Simulation summary

Calculations on orthorhombic Co2 I2 O1 Se1 [Pmm2, orthorhombic] with DFT-LDA yield a net spin moment of 0.30 μB per atom. Calculations on Fe2CoNi5 [Pmmm] (-1.6% biaxial strain in the (100) plane) with GGA-PBE yield a net spin moment of 1.28 μB per atom.